Q: What does PBE0-D3(BJ)/SMD//B3LYP-D4 give for the H3O⁺-promoted hydrolysis of the Si–N bond of the Si3N4 model cluster Si(NH2)3-NHSiH3 in water (3 additional explicit water molecules, 1 M etchant, associative mechanism) (remark: this method missed its lab check; the change with temperature is unreliable; probably overstates the barrier, as another protonated group would leave first; another path, with a much lower barrier, may be taken instead; ωB97M-V's Si-N barriers are far below those from measured etch rates)?
A: The lg(k/s⁻¹) per bond from Eyring theory at 80 °C and c(etchant) = 1 mol/L is 4.0 and the lg(k/s⁻¹) per bond from Eyring theory at 160 °C and c(etchant) = 1 mol/L is 5.5.

Task: estimate the r2SCAN-D4/SMD//B3LYP-D4 result for the aqueous cleavage of the Si-O bond of Si(OH)2(O⁻)-OSiH3 (a cluster model of SiO2 in an alkali) by acid hydrolysis with H3O⁺ (3 further explicit waters, etchant at 1 mol/L, associative path) (remark: this method missed its lab check; the change with temperature is unreliable).
Answer: lg(k/s⁻¹) per bond from Eyring theory at 80 °C and c(etchant) = 1 mol/L 2.7 and lg(k/s⁻¹) per bond from Eyring theory at 160 °C and c(etchant) = 1 mol/L 4.2

Q: What does PBE0-D3(BJ)/SMD//B3LYP-D4 give for the aqueous-phase reaction of H2O with SiH2F-SiH3 (Si cluster model) that breaks the Si-Si bond (associative mechanism, in pure water, 3 extra water molecules treated explicitly) (remark: this method missed its lab check; the change with temperature is unreliable; the vibrations don't confirm a saddle)?
A: The log10 of the per-bond transition state theory rate in s⁻¹ at 80 °C in pure H2O is -1.5 and the log10 of the per-bond transition state theory rate in s⁻¹ at 160 °C in pure H2O is -0.3.

Q: What does r2SCAN-D4/SMD//B3LYP-D4 give for Si–N bond cleavage in the silicon nitride cluster model Si(NHSiH3)3-NH2 by HF with acetic acid in aqueous solution (with 3 extra water molecules treated explicitly, 1 mol L⁻¹ preassembled etchant, via an associative pathway) (remark: this method missed its lab check; the change with temperature is unreliable; ωB97M-V's Si-N barriers are far below those from measured etch rates)?
A: The log10 of the reaction rate per bond in 1/s from the Eyring equation at 80 °C with the preassociated etchant complex at 1 M is 8.6.

Q: What does ωB97M-V/C-PCM//B3LYP-D4 give for the splitting of the Si-H bond of the SiGe model compound Si(GeH3)2(OH)-H by the F⁻ anion in water (3 additional explicit water molecules, 1 M etchant, associative mechanism) (remark: this method missed its lab check; the change with temperature is unreliable; rough, as its top isn't a saddle)?
A: The lg(k/s⁻¹) per bond from Eyring theory at 80 °C and c(etchant) = 1 mol/L is -1.0.

Q: What does r2SCAN-D4/SMD//B3LYP-D4 give for the aqueous cleavage of the Si-C bond of Si(OH)3-CH(SiH3)2 (a cluster model of SiC or SiCO) by HF (3 further explicit waters, etchant at 1 mol/L, associative path) (remark: this method missed its lab check; the change with temperature is unreliable)?
A: The lg(k/s⁻¹) per bond from Eyring theory at 80 °C and c(etchant) = 1 mol/L is -6.7.

Q: What does r2SCAN-D4/SMD//B3LYP-D4 give for Si-C bond breaking by acid hydrolysis (H3O⁺, aqueous) in the Si(CH3)2(OH)-CH3 cluster model of a low-dielectric-constant organosilicate (dissociative reaction path, 1 M etchant, 3 added explicit waters) (remark: this method missed its lab check; the change with temperature is unreliable; probably too high, as the hydronium must stay beside the bond)?
A: The lg(k/s⁻¹) per bond from Eyring theory at 80 °C and c(etchant) = 1 mol/L is -10.1 and the lg(k/s⁻¹) per bond from Eyring theory at 160 °C and c(etchant) = 1 mol/L is -7.6.

Task: estimate the LC-ωPBE-D3(BJ)/SMD//B3LYP-D4 result for Si-Br acid hydrolysis of SiH2(SiH3)-Br with H3O⁺ (halogen-etched Si cluster model, aqueous) (3 additional explicit water molecules, 1 M etchant, associative mechanism) (remark: this method missed its lab check; the change with temperature is unreliable; rough, as its top isn't a saddle; probably too high, as the hydronium must stay beside the bond).
Answer: lg(k/s⁻¹) per bond from Eyring theory at 80 °C and c(etchant) = 1 mol/L 2.9 and lg(k/s⁻¹) per bond from Eyring theory at 160 °C and c(etchant) = 1 mol/L 2.8

Q: What does PBE0-D3(BJ)/SMD//B3LYP-D4 give for the oxidation of the Ge–Si bond in Ge(OSiH3)2(SiH3)-SiH3 (a cluster model of SiGe beneath its native oxide) by HO2⁻ in aqueous solution (3 extra explicit H2O, [etchant] = 1 M, multistep oxidation pathway) (remark: this method missed its lab check; the change with temperature is unreliable; ωB97M-V's barriers for Ge and SiGe are far above those from measured etch rates)?
A: The lg(k/s⁻¹) per bond from Eyring theory at 80 °C and c(etchant) = 1 mol/L is 7.2.

Task: estimate the r2SCAN-D4/SMD//B3LYP-D4 result for the aqueous cleavage of the Al-O bond of [Al(OH)(H2O)4-OH2]²⁺ by water (water ligand exchange in neat water with 3 additional explicit waters) (remark: this method missed its lab check; the change with temperature is unreliable; continuum solvation is poor at so high a charge; ωB97M-V's barriers on metals are below measured ones).
Answer: log10 of the per-bond transition state theory rate in s⁻¹ at 80 °C in pure H2O 7.8 and log10 of the per-bond transition state theory rate in s⁻¹ at 160 °C in pure H2O 9.0

Q: What does DLPNO-CCSD(T)/CBS//B3LYP-D4 plus ωB97M-V/SMD solvation give for the [B(OH)F2-OSiH3]⁻ + OH⁻ reaction (B–O bond cleavage, aqueous, cluster model of borosilicate glass) (dissociative reaction path, 1 M etchant, 3 added explicit waters) (remark: this method missed its lab check; the change with temperature is unreliable; continuum solvation is poor at so high a charge)?
A: The lg(k/s⁻¹) per bond from Eyring theory at 80 °C and c(etchant) = 1 mol/L is -2.8.

Task: estimate the LC-ωPBE-D3(BJ)/SMD//B3LYP-D4 result for the H3O⁺-promoted hydrolysis of the Si–N bond of the Si3N4 model cluster Si(NH2)2F-NHSiH3 in water (3 additional explicit water molecules, 1 M etchant, associative mechanism) (remark: this method missed its lab check; the change with temperature is unreliable; probably overstates the barrier, as another protonated group would leave first; ωB97M-V's Si-N barriers are far below those from measured etch rates).
Answer: lg(k/s⁻¹) per bond from Eyring theory at 80 °C and c(etchant) = 1 mol/L 8.3 and lg(k/s⁻¹) per bond from Eyring theory at 160 °C and c(etchant) = 1 mol/L 8.1

Q: What does DLPNO-CCSD(T)/CBS//B3LYP-D4 plus ωB97M-V/SMD solvation give for the splitting of the Ge-H bond of the SiGe model compound GeH(SiH3)2-H by the F⁻ anion in water (direct mechanism with no adduct intermediate, 3 additional explicit waters, etchant concentration 1 mol/L) (remark: this method missed its lab check; the change with temperature is unreliable; ωB97M-V's barriers for Ge and SiGe are far above those from measured etch rates)?
A: The lg(k/s⁻¹) per bond from Eyring theory at 80 °C and c(etchant) = 1 mol/L is -18.3.

Task: estimate the PBE0-D3(BJ)/SMD//B3LYP-D4 result for the silicon nitride wet-etch step in which water, aided by H3PO4, cleaves the Si-N bond of the model cluster SiH(OH)2-NHSiH3 in aqueous solution (3 additional explicit water molecules, 1 M etchant, associative mechanism) (remark: this method missed its lab check; the change with temperature is unreliable; ωB97M-V's Si-N barriers are far below those from measured etch rates).
Answer: lg(k/s⁻¹) per bond from Eyring theory at 80 °C and c(etchant) = 1 mol/L 4.8 and lg(k/s⁻¹) per bond from Eyring theory at 160 °C and c(etchant) = 1 mol/L 4.3

Task: estimate the r2SCAN-D4/SMD//B3LYP-D4 result for Sn–O bond cleavage by F⁻ in the tin silicate cluster model Sn(OH)3-OSi(OH)3 in aqueous solution (explicit solvation by 3 further H2O, 1 mol dm⁻³ etchant, mechanism in which the metal first coordinates the new ligand) (remark: this method missed its lab check; the change with temperature is unreliable; the metal has fewer neighbors than in many solids, so may react far more easily than its film; the metal may hold too few waters; ωB97M-V's barriers on metals are below measured ones; forms with a further bridge, which can be much lower, were left out).
Answer: lg(k/s⁻¹) per bond from Eyring theory at 80 °C and c(etchant) = 1 mol/L 7.9

Task: estimate the ωB97M-V/C-PCM//B3LYP-D4 result for Si–N bond cleavage by aqueous H2PO4⁻ in the silicon nitride cluster model Si(NH2)2F-NHSiH3 (3 additional explicit water molecules, 1 M etchant, associative mechanism) (remark: this method missed its lab check; the change with temperature is unreliable; probably overstates the barrier, as another protonated group would leave first; rough, as its top isn't a saddle; ωB97M-V's Si-N barriers are far below those from measured etch rates).
Answer: lg(k/s⁻¹) per bond from Eyring theory at 80 °C and c(etchant) = 1 mol/L 4.6 and lg(k/s⁻¹) per bond from Eyring theory at 160 °C and c(etchant) = 1 mol/L 6.3

Task: estimate the r2SCAN-D4/SMD//B3LYP-D4 result for the aqueous cleavage of the Zn-O bond of Zn(OH)(H2O)2-OGa(OH)2(H2O) (a cluster model of an oxide of In, Ga, Zn or Sn, such as IGZO or ITO) by HF with H3O⁺ (3 further explicit waters, etchant at 1 mol/L, its parts already together, a path on which the metal first binds the new group) (remark: this method missed its lab check; the change with temperature is unreliable; the metal has fewer neighbors than in many solids, so may react far more easily than its film; the metal may hold too few waters; ωB97M-V's barriers on metals are below measured ones; forms with a further bridge, which can be much lower, were left out).
Answer: log10 of the reaction rate per bond in 1/s from the Eyring equation at 80 °C with the preassociated etchant complex at 1 M 9.1

Task: estimate the LC-ωPBE-D3(BJ)/SMD//B3LYP-D4 result for the Si-N bond-breaking reaction in wet etching of silicon nitride by aqueous HF plus H3O⁺ (cluster model Si(NHSiH3)2(NH2)-NH2) (with 3 extra water molecules treated explicitly, 1 mol L⁻¹ preassembled etchant, via an associative pathway) (remark: this method missed its lab check; the change with temperature is unreliable; rough, as its top isn't a saddle; ωB97M-V's Si-N barriers are far below those from measured etch rates).
Answer: log10 of the reaction rate per bond in 1/s from the Eyring equation at 80 °C with the preassociated etchant complex at 1 M 6.5

Q: What does LC-ωPBE-D3(BJ)/SMD//B3LYP-D4 give for the aqueous cleavage of the Ge-Ge bond of GeH(GeH3)(SiH3)-GeH3 (a cluster model of SiGe) by water (3 further explicit waters, in pure water, direct path with no adduct) (remark: this method missed its lab check; the change with temperature is unreliable; a lower path may exist; ωB97M-V's barriers for Ge and SiGe are far above those from measured etch rates)?
A: The log10 of the per-bond transition state theory rate in s⁻¹ at 80 °C in pure H2O is -16.1 and the log10 of the per-bond transition state theory rate in s⁻¹ at 160 °C in pure H2O is -11.9.

Task: estimate the ωB97M-V/C-PCM//B3LYP-D4 result for the aqueous cleavage of the Si-O bond of Si(OH)2-O in the ring Si(OH)2O(Si(OH)2O)2 (a cluster model of strained SiO2) by HF with H3O⁺ (with 3 extra water molecules treated explicitly, 1 mol L⁻¹ preassembled etchant, via an associative pathway) (remark: this method missed its lab check; the change with temperature is unreliable).
Answer: log10 of the reaction rate per bond in 1/s from the Eyring equation at 80 °C with the preassociated etchant complex at 1 M 3.5

Task: estimate the LC-ωPBE-D3(BJ)/SMD//B3LYP-D4 result for the aqueous cleavage of the Si-H bond of Si(GeH3)(SiH3)(OH)-H (a cluster model of SiGe) by HF (3 further explicit waters, etchant at 1 mol/L, associative path) (remark: this method missed its lab check; the change with temperature is unreliable).
Answer: lg(k/s⁻¹) per bond from Eyring theory at 80 °C and c(etchant) = 1 mol/L 1.0

Q: What does ωB97M-V/C-PCM//B3LYP-D4 give for the aqueous-phase hydrolysis of the Sn-O linkage by H3O⁺ in the Sn(OH)2F-OSn(OH)3 cluster representing SnO2 (3 extra explicit H2O, [etchant] = 1 M, hydrolysis pathway) (remark: this method missed its lab check; the change with temperature is unreliable; the metal has fewer neighbors than in many solids, so may react far more easily than its film; the metal may hold too few waters; ωB97M-V's barriers on metals are below measured ones; forms with a further bridge, which can be much lower, were left out)?
A: The lg(k/s⁻¹) per bond from Eyring theory at 80 °C and c(etchant) = 1 mol/L is 5.5 and the lg(k/s⁻¹) per bond from Eyring theory at 160 °C and c(etchant) = 1 mol/L is 6.8.

Q: What does ωB97M-V/C-PCM//B3LYP-D4 give for the aqueous cleavage of the Ti-O bond of Ti(OH)2F-OTi(OH)3 (a cluster model of TiO2) by acid hydrolysis with H3O⁺ (3 further explicit waters, etchant at 1 mol/L, hydrolysis) (remark: this method missed its lab check; the change with temperature is unreliable; the metal has fewer neighbors than in many solids, so may react far more easily than its film; the metal may hold too few waters; ωB97M-V's barriers on metals are below measured ones; forms with a further bridge, which can be much lower, were left out)?
A: The lg(k/s⁻¹) per bond from Eyring theory at 80 °C and c(etchant) = 1 mol/L is 6.4 and the lg(k/s⁻¹) per bond from Eyring theory at 160 °C and c(etchant) = 1 mol/L is 5.5.

Q: What does ωB97M-V/C-PCM//B3LYP-D4 give for the cleavage of the Si–N bond of the silicon nitride cluster model Si(NH2)(OH)2-NHSiH3 by H3PO4 in aqueous solution (3 additional explicit water molecules, 1 M etchant, associative mechanism) (remark: this method missed its lab check; the change with temperature is unreliable; probably overstates the barrier, as another protonated group would leave first; ωB97M-V's Si-N barriers are far below those from measured etch rates)?
A: The lg(k/s⁻¹) per bond from Eyring theory at 80 °C and c(etchant) = 1 mol/L is 6.7 and the lg(k/s⁻¹) per bond from Eyring theory at 160 °C and c(etchant) = 1 mol/L is 7.6.